First-principles data

## a free-standing (0001) film of 4 cation layers cut from hexagonal (P-3m1) La2O3, indexed on a 3.9 × 3.9 × 6.1 Å cell, 2×2 cell, with 5 HF taken up on each face per 53 Å² cell
r2SCAN+rVV10 results
remark: not checked against measurements; the film left that phase as it relaxed, and what it became depends on the search; the phase may yet survive in DFT
excess stress per surface in the direction of the 7.86 Å cell edge (positive values tensile): 0.57 N/m
excess stress per surface transverse to the 7.86 Å cell edge (positive values tensile): 0.18 N/m
unsigned excess shear stress τ per film face along the cell's 7.86 Å side: 0.33 N/m